- Rh (Fm-3m), adsorbed atomic Cl on the (111) surface, unreconstructed, with the B step (close-packed, with a triangular microfacet), on the vicinal (332) surface with terraces 12.3 Å wide, one Cl per 8.0 Å of step, with Cl at the step, in an hcp hollow, bonded to 1 Rh of the step's edge and 2 Rh of the terrace: DFT-PBEsol (remark: not checked against measurements; on a coarse k-mesh; may be a saddle) energy relative to the most stable step site 0.26 eV
- hexagonal Ru (P6₃/mmc), B adatom on the (0001) surface, unreconstructed, with the B step (close-packed, with a triangular microfacet), on the vicinal (01-19) surface with terraces 10.5 Å wide on average, between A and B steps in turn, one B per 8.1 Å of step, with B at the step, in an fcc hollow, bonded to 2 Ru of the step's edge and 1 Ru of the terrace: DFT-PBEsol (remark: not checked against measurements; on a coarse k-mesh; may be a saddle) energy relative to the most stable step site 0.77 eV